## YLaNa₂Te₂S₂ [P2/m]
DFT (PBEsol) results
crystallographic density D_x: 4.312 g/cm³
mean nearest-neighbor separation: 2.905 Å
cell length a: 7.394 Å
b: 4.254 Å
cell length c: 7.594 Å
conventional unit-cell parameter β: 107.0 deg